First-principles data

We ran PBEsol on a (101) slab of CaCo$_2$As$_2$ (calcium cobalt arsenide) (slab thickness of about 7 Å, surface indexed in the ordered cell) and found that its density of states within about 0.2 eV of the Fermi level is 0.607 states/eV per atom and its largest spin moment on one atom is 0.000 μB.
We ran PBE on a (110)-oriented zinc-blende Sn$_{0.5}$Ge$_{0.5}$ surface (d$_{slab}$ = 11.0 Å, hydrogen termination) and found that its ionization energy is 4.5 eV.
We ran PBE on the Cl$_{\mathrm{O}}$ defect in magnesium oxide in R$\bar{3}$m, No. 166 (doped at 1 in 16, biaxially strained by -2.4% in the (111) plane) and found that its lattice constant a is 2.931 Å, its lattice constant c is 7.699 Å, its mean distance from the doped site to its 6 nearest neighbours is 2.315 Å and its change in volume per atom is 3.832 %.
We ran PBE+D3(BJ) on a nanosheet of BiSbS$_3$ in C2/m, No. 12 (N = 2 layers) and found that its mean distance to the nearest neighbour is 2.710 Å, its height between the outermost atoms is 15.73 Å and its mean spacing of the layers is 9.144 Å.
When the B$_{\mathrm{Si}}$ defect in ordered Ge$_{1.5}$Si$_{1.5}$N$_4$ in P$\bar{6}$, No. 174 (1 in every 6 substituted) is calculated with PBE+D3(BJ) (remark: doubtful: it includes the strain energy of another functional's geometry), the substitution energy is 2.9 eV.
When ordered In$_{0.5}$Ga$_{0.5}$S$_{0.25}$Se$_{0.75}$ in P3m1, No. 156 (ε$_{biaxial}$ = +1%, strain plane (0001) in the ordered-cell basis) is calculated with HSE06@PBE, the calculated widest gap near the Fermi level is 0.718 eV and the calculated gap between filled and empty levels is 0.718 eV.
We ran r2SCAN on IrPdGe (iridium palladium germanide) in P4/nmm, No. 129 and found that its density of states within about 0.4 eV of the Fermi level is 0.604 states/eV per atom.
When Te substituting for I in paraelectric SbSI in Pnma (1 in 8) is calculated with mBJ, the net spin moment of the cell is 1 μB and the largest spin moment on one atom is 0.474 μB.
We ran PBE on KAlF4 in I-4m2 and found that its energy of formation is -3.3 eV/atom.
We ran PBEsol on the (11-20) surface of NbWMo in P3m1 (11.2 Å film) and found that its density of states within about 0.2 eV of the Fermi level is 0.707 states/eV per atom.
When the Ag$_{\mathrm{Pd}}$ defect in FePdSi$_4$ (iron palladium silicide) in R$\bar{3}$m, No. 166 (1 in every 4 substituted) is calculated with PBEsol, the substitution energy is 2.0 eV.
When the Ba$_{\mathrm{La}}$ defect (site 3 of 4) in La$_4$Y$_2$O$_9$ (lanthanum yttrium oxide) in P3m1, No. 156 (1 in every 12 substituted) is calculated with PBE, the substitution energy is 4.2 eV.